Simulation summary

r2SCAN gives Mn2TaGa (P4/mmm) a nearest neighbours (Mn–Ga) of 2.66 Å and a nearest neighbours (Mn–Ta) of 2.66 Å.
r2SCAN gives BaSi6 (Cmcm, #63) a nearest neighbours (Si–Si) of 2.39 Å and a nearest neighbours (Ba–Si) of 3.21 Å.